Simulation summary

1. elementary step *MoO$_{2}$Br$_{2}$ + *Si(CH$_{3}$)$_{3}$ → *MoO$_{2}$Br + *SiBr(CH$_{3}$)$_{3}$ on the Mo(110) surface: harmonic transition-state theory on optB88-vdW//rev-vdW-DF2 (remark: the same calculation in rev-vdW-DF2 missed its lab check on barriers; the saddle is only one stage's, and another may be higher; DFT didn't follow the whole path) log10 of the forward rate constant in s⁻¹ (200 °C, per site at unit coverages) -8.6, log10 of the forward rate constant in s⁻¹ (300 °C, per site at unit coverages) -4.6, log10 of the forward rate constant in s⁻¹ (400 °C, per site at unit coverages) -1.8, log10 of the backward rate constant in s⁻¹ (300 °C, per site at unit coverages) 6.0
2. transition state in the aqueous oxidation of the In-Sb bond of InCl2(H2O)-SbH2 (a cluster model of InSb) by Br2, 3 further explicit waters, etchant at 1 mol/L, one-step oxidation; at this point: In-Br forms, Sb-Br forms, In-Sb breaks and Br-Br breaks: ωB97M-V/SMD//B3LYP-D4 In-Sb Wiberg bond order (bond to the leaving group) 0.89, intrinsic atomic orbital charge on the central In 0.91 e, intrinsic atomic orbital charge on the leaving Sb 0.26 e, In-Br Wiberg bond order (forming bond) 0.03
3. gas-phase reaction WF5(NHtBu) → WF5 + NHtBu: a collision-limit estimate on ωB97M-V//PBE0-D3(BJ) (remark: not checked against measurements; unsure, as CCSD(T) disagrees) log10 of an upper bound on the high-pressure rate constant in s⁻¹ (200 °C) -12.7, log10 of an upper bound on the high-pressure rate constant in s⁻¹ (300 °C) -6.8, log10 of an upper bound on the high-pressure rate constant in s⁻¹ (400 °C) -2.7
4. gas-phase dissociation IrMe(CO)⁺ → Ir(CO)⁺ + CH3: ωB97M-V//ωB97X-D3(BJ) (remark: not checked against measurements; unsure, as CCSD(T) disagrees; includes a large, rough spin-orbit shift) dissociation energy at 0 K 2.87 eV
5. isolated Si adatom on Al(111): r2SCAN+rVV10 (remark: not checked against measurements) adsorption energy from the free atom (negative if bound) -4.110 eV
6. c-CCCH$_{2}$CH$_{2}$CCHCH$_{2}$CH/Rh(211): r2SCAN+rVV10//rev-vdW-DF2 (remark: the same calculation in rev-vdW-DF2 missed its lab check; the slab's lower magnetic state isn't used) formation energy (against CH4(g) and H2(g)) 7.90 eV
7. CHCHCHCHC* fragmentation step giving CHCHCHC* + CH* on an Ru(0001) slab: RPBE//rev-vdW-DF2 activation barrier from the adsorbed reactant 1.14 eV
8. cubic ruthenium aluminide (space group Pm$\bar{3}$m), uniaxial tension along [100] superimposed on a constant hydrostatic tensile stress of 2 GPa, other stress components relaxed, stress and strain relative to the hydrostatic state: r2SCAN meta-GGA transverse strain (along [010], at 1% tensile strain) -0.3 %, transverse strain (along [010], at 2.5% tensile strain) -0.8 %, transverse strain (along [010], at 5% tensile strain) -1.5 %, transverse strain (along [010], at 7.5% tensile strain) -2.1 %, transverse strain (along [010], at 10% tensile strain) -2.8 %, transverse strain (along [010], at 12.5% tensile strain) -3.3 %
9. hexagonal gallium nitride (space group P6$_{3}$mc), B substituting for Ga at the I2 intrinsic stacking fault on (0001), charge state 0: r2SCAN meta-GGA Bader charge of B (on the site nearest the fault plane) 2.19 e, distance from B to its nearest atom (on the site nearest the fault plane) 1.668 Å, Bader charge of B (far from the fault) 2.19 e, distance from B to its nearest atom (far from the fault) 1.668 Å, relaxation volume (far from the fault) -13.1 Å³
10. bare W(100) surface, one impact of a neutral 8 eV He atom, 0° off-normal, 0 K slab, initial line of flight 0.70 Å from W in the top layer and 1.64 Å from W at z = 1.5 Å, depth z positive into the slab from the outermost host atom: r2SCAN molecular dynamics (remark: one trajectory, not a mean) gain in potential energy (at 88.6 fs) 0.23 eV
11. reaction Al(N(CH3)2)3Cl* → Al(N(CH3)2)2Cl* + N(CH3)2* on Al-terminated θ-CuAl2(001): harmonic transition-state theory on optB88-vdW//rev-vdW-DF2 (remark: the same calculation in rev-vdW-DF2 missed its lab check on barriers) log10 of the forward rate constant in s⁻¹ (200 °C) 7.1, log10 of the forward rate constant in s⁻¹ (300 °C) 8.1, log10 of the forward rate constant in s⁻¹ (400 °C) 8.7, log10 of the backward rate constant in s⁻¹ (300 °C, per site at unit coverages) 6.3
12. low-density a-InGaZnO$_{4}$ model with ρ = 5.53 g·cm⁻³, In atom (with a share of the trapped electrons; neighbours O at 2.06, 2.11 and 2.14 Å; nearest metal In at 2.87 Å; 2.76 Å from the defect) at an O vacancy (charge 0; the missing O was bonded to 3 In and 1 Ga; nearest metals In at 2.2 Å, Ga at 2.2 Å, In at 2.4 Å, In at 2.8 Å and In at 3.0 Å): HSE06 on r2SCAN geometries (remark: such values missed their lab check, which had only other elements; a learned potential made the glass) quadrupole coupling C_Q of ¹¹⁵In -248 MHz, field-gradient asymmetry η 0.54
13. wurtzite ZnO (space group P63mc), Sb on Zn's site, charge +3, atom: Zn with 3 O at 1.90 Å, 5.4 Å from the defect: r2SCAN meta-GGA Bader charge of Zn (ground state) 1.23 e, change in the Bader charge of Zn (from the perfect crystal) -0.04 e
14. (0001) face of beta-Si$_{3}$N$_{4}$ carrying 6.0 NH$_{2}$ sites and 6.0 NH sites per nm², band of the N-C stretch of CH3 bonded to N (mixed with the skeletal bend at N bonded to two C and Hf; the highest in wavenumber of 3 such; one mode per cell) at the reacting site after the step N-H* + Hf(NEtMe)4 → N-Hf(NEtMe)3* + HNEtMe, 1.5 nm² per periodic cell: rev-vdW-DF2 (remark: not checked against measurements; the product may have lower forms) infrared intensity (per cell, field normal to the surface) 1.4 km/mol
15. amorphous indium gallium zinc oxide with an atomic ratio of In:Ga:Zn = 1:4:1, O atom (bonded to 1 In, 1 Ga and 1 Zn at 1.87 to 2.21 Å), defect-free quenched configuration #1: LAK on r2SCAN geometries (remark: such values missed their lab check; a learned potential made the glass) quadrupole coupling C_Q of ¹⁷O 4.40 MHz
16. A-type lanthanum oxide, F replacing O (F$_\text{O}$), charge 0, spin 1/2, on the O site with 6 La at a mean 2.73 Å, about C3v symmetry, nucleus: La with 7 O at 2.33 to 2.75 Å, 3.86 Å from the atom with the most spin, mean of 3 alike: r2SCAN on HSE06 geometries (remark: this charge is never the stable one; the defect's images may have set the spin's place) net spin on the atom (in its Voronoi cell) 0.007 electrons
17. gas-phase reaction Zn(OiPr)2 + NH3 → Zn(NH2)(OiPr) + iPrOH: ωB97M-V//PBE0-D3(BJ) (remark: not checked against measurements) reaction enthalpy at 298 K 17.4 kJ/mol, Gibbs energy of reaction at 298 K and 1 bar 7 kJ/mol, Gibbs energy of reaction at 500 K and 1 bar -3 kJ/mol, Gibbs energy of reaction at 700 K and 1 bar -13 kJ/mol
18. bare TiN(100) surface, reaction [C4H9S]* + SiH2I2 → I* + [C4H9S]SiH2I at a full inhibitor layer of butanethiol (bound by BuSH → C4H9S* + ½ H2; 5.6 per nm²), 1.78 nm² supercell, gas pressure 10 Pa: transition-state theory on rev-vdW-DF2//r2SCAN+rVV10 (remark: not checked against measurements; a higher saddle may lie on the way; an unconfirmed saddle; other bonds change too; the reference layer relaxed to a lower form; with estimated vibrations) log10 of the net rate per site in s⁻¹, ignoring competing reactions (250 °C) -16.8, log10 of the net rate per site in s⁻¹, ignoring competing reactions (400 °C) -13.0, log10 of the net rate per site in s⁻¹, ignoring competing reactions (550 °C) -10.5
19. atomic oxygen on the silicon-terminated (001) facet of NiSi in the MnP structure (one adatom per cell), cleavage plane chosen to leave the surface layer 0.59 Å above the adjacent (Ni) layer, 103 Å² in-plane cell: PBEsol + Boltzmann transport (remark: the same calculation in r2SCAN missed its lab check on pure metals; the bare face reconstructs in this cell; includes a change of the whole surface's reconstruction) diffuseness 1 - p of electron scattering (share of drift momentum lost, 0 if specular) 0.716, added resistivity times thickness per surface of a thick film (averaged over current directions) 12.42 μΩ cm nm, added resistivity times thickness per surface of a thick film (current along [010]) 17.27 μΩ cm nm, added resistivity times thickness per surface of a thick film (current along [100]) 7.54 μΩ cm nm, diffuse-scattering cross-section per defect 30.3 Å², rise in resistivity times thickness over the clean surface's, scaled to one defect per nm² 5.26 μΩ cm nm
20. cubic gallium antimonide (space group F$\bar{4}$3m), APB on (110), stretched by 3% perpendicular to the plane, with the work term for that constant stress included, periodic images 32 Å apart: r2SCAN meta-GGA (remark: not checked against measurements) calculated band gap narrowing 0.075 eV, valence band edge relative to the perfect crystal's 0.022 eV, conduction band edge relative to the perfect crystal's -0.053 eV
21. bulk Si (Fd-3m) containing Sb_Si defects at a site fraction of 0.781% (3.9×10²⁰ cm⁻³), periodically repeated neutral dopants, lattice constants fixed at the undoped r2SCAN values: r2SCAN meta-GGA (remark: not checked against measurements) change from spin-orbit coupling in the Fermi level's depth in the band (undoped host with as many electrons in rigid bands) 0.000 eV
22. Ti-doped polar orthorhombic HfO$_{2}$ (Pca2₁) with Ti on 3.12% of cation sites, zero external stress, random alloy modelled by one Hf$_{31}$TiO$_{64}$ SQS: HSE06 hybrid DFT mean static permittivity (at fixed strain) 22.1, static permittivity along the long axis a (at fixed strain) 19.3, static permittivity along b (at fixed strain) 23.9, static permittivity along the polar axis c (at fixed strain) 23.0
23. cubic boron arsenide, Sb replacing B (Sb$_\text{B}$), charge state +2, free-carrier scattering neglected: HSE06 (partly with r2SCAN force constants) + T-matrix and Boltzmann transport (remark: the same calculation in r2SCAN missed its lab check on dopants that give free carriers; from a small supercell, whose images affect the defect strongly) lattice thermal conductivity at 300 K (1e17 defects/cm³) 1590 W/(m K), lattice thermal conductivity at 300 K (1e18 defects/cm³) 1310 W/(m K), lattice thermal conductivity at 300 K (1e19 defects/cm³) 580 W/(m K), lattice thermal conductivity at 300 K (1e20 defects/cm³) 151 W/(m K), lattice thermal conductivity at 300 K (1e21 defects/cm³) 44.8 W/(m K)
24. hydroxylated α-Al2O3(0001), with 15.3 bridging OH per nm², ordered monolayer of the aminosilane C16H21NSi (O-H* + R-SiMe2(NMe2) → O-SiMe2R* + HNMe2, R = biphenyl-4-yl), 2.04 molecules per nm², 2 per cell: rev-vdW-DF2 mean number of bonds to the surface 1 per molecule, mean bond length from the molecule's Si to the surface's O 1.67 Å
25. gas-phase EI fragmentation pathway ZrClBr$_{3}$ + e⁻ → ZrBr$_{3}$ + Cl⁺ + 2e⁻: PBE0-D3(BJ)//ωB97X-D3(BJ) (remark: not checked against measurements) thermochemical threshold energy at 0 K 17.82 eV
26. reaction IrH(PF3)4(g) + 23/2 H2(g) → Ir(s) + 4 PH3(g) + 12 HF(g): ωB97M(2) with measured sublimation enthalpies (remark: the same calculation in ωB97M-V missed its lab check) reaction enthalpy at 298 K 8.72 eV
27. indium zinc oxide (amorphous, 1 In per 5 Zn), Zn atom (bonded to 4 O; 2.58 Å from the defect) at interstitial H (charge -1; as a hydroxyl; nearest metals Zn at 2.4 Å, Zn at 2.4 Å, Zn at 2.6 Å, Zn at 2.8 Å and Zn at 2.9 Å): HSE06 on r2SCAN geometries (remark: such values missed their lab check; a learned potential made the glass; it may ionize in a larger cell; metals trap two of the electrons, and in HSE06 such forms are almost never as stable as charge +1; includes a lasting rearrangement of the glass) quadrupole coupling C_Q of ⁶⁷Zn 25.3 MHz
28. pristine Cu(111), Si atom (bonded to O and 3 C) of intact adsorbed SiMe3(OMe), at a coverage of 1.14/nm²: r2SCAN ΔSCF on r2SCAN+rVV10 geometries (remark: not checked against measurements) initial-state part of the Si 2p3/2 shift (relative to Si bonded to O and 3 C in gaseous SiMe3(OMe), after adding the adsorbate-free surface's work function) 1.34 eV
29. neutral Xe atom interacting with a neutral Ba atom in vacuum, lowest electronic state found, relative to the separated-atom limit: scalar-relativistic r2SCAN (remark: not checked against measurements) interaction energy (1.4 Å apart) 94.77 eV, interaction energy (1.5 Å apart) 69.80 eV, interaction energy (1.6 Å apart) 51.74 eV, interaction energy (1.8 Å apart) 28.12 eV, interaction energy (2 Å apart) 15.06 eV, interaction energy (2.2 Å apart) 8.083 eV
30. monoclinic hafnium oxide, O self-interstitial (O$_\text{i}$), charge -1, spin 1/2, about C1 symmetry, nucleus: O with 3 Hf at 2.04 to 2.14 Å, 2.51 Å from the atom with the most spin: HSE06 hybrid DFT (remark: this charge is never the stable one) principal ¹⁷O hyperfine value (smallest in size) -2.60 MHz, principal ¹⁷O hyperfine value (middle in size) -2.67 MHz, principal ¹⁷O hyperfine value (largest in size) -20.4 MHz, core-polarization part of the isotropic ¹⁷O hyperfine coupling 4.71 MHz
31. gas-phase dissociative electron attachment e⁻ + InCl(OEt) → InCl + OEt⁻: CCSD(T)//ωB97X-D3(BJ) (remark: not checked against measurements) thermochemical threshold energy at 0 K -0.60 eV
32. tetragonal zirconium trialuminide (space group I4/mmm), Co replacing Zr (Co$_\text{Zr}$), D0_23 structure: r2SCAN + defect scattering theory (remark: not checked against measurements; it's magnetic in only some functionals) residual resistivity in the dilute limit (averaged over directions) 53.2 μΩ cm per at.%, residual resistivity in the dilute limit (along a) 40.5 μΩ cm per at.%, residual resistivity in the dilute limit (along c) 78.8 μΩ cm per at.%